Computed values

According to LAK on r2SCAN geometries, a Zn atom (bonded to 4 O at 1.95 to 2.01 Å) in amorphous InGaZnO4 of low density (5.53 g/cm³) (defect-free, quenched sample 6) (remark: such values missed their lab check; a learned potential made the glass) has a quadrupole coupling C_Q of ⁶⁷Zn of 14.7 MHz.